Simulation summary

- amorphous SiO2 with 4.1×10¹⁴ OH/cm², reaction O-[C6H15Si]* + HfCp(NMe2)3 → O-Hf(C5H5)(NMe2)2* + [C6H15Si]NMe2 (HfCp(NMe2)3 = (cyclopentadienyl)tris(dimethylamido)hafnium) at a full inhibitor layer of butyl(dimethylamino)dimethylsilane (bound by SiMe2(nBu)(NMe2) + H* → SiC6H15* + C2H7N; 2.1 per nm²), 1.45 nm² cell: HSE06-D3(BJ)//r2SCAN+rVV10 (remark: not checked against measurements; one patch of a glass that a learned potential made; the separated products may be too high; the slab has a lower form) reaction energy including product desorption, relative to the separated reactants -0.05 eV
- reaction MeCpH* → (MeCp)* + H* on Rh(211), MeCpH: 1-methylcyclopentadiene: optB88-vdW//rev-vdW-DF2 (remark: not checked against measurements) reaction energy with each species adsorbed separately -0.21 eV
- loss of one H atom from adsorbed CH3CH2CH2N(CH3)CH3 to the Ni/Si-terminated NiSi(111) surface, leaving CH3CHCH2N(CH3)CH3* and H*: optB88-vdW//rev-vdW-DF2 (remark: not checked against measurements) reaction energy with each species adsorbed separately -0.52 eV
- dissociation step *CH3C(C)CHC(C)CH3 → *CH3C(C)CH + *CH3CC on O/Ru(0001) with 9.8 O atoms per nm² already on the surface, 1.02 nm² cell: r2SCAN+rVV10//rev-vdW-DF2 (remark: not checked against measurements) reaction energy with each species adsorbed separately 0.98 eV